Computed values

1. Li₃SbO₃ (No. 217): DFT (r2SCAN) formation energy -1.89 eV per atom
2. ScFe₄Sn (No. 216): DFT (r2SCAN) volume 14.9 Å³ per atom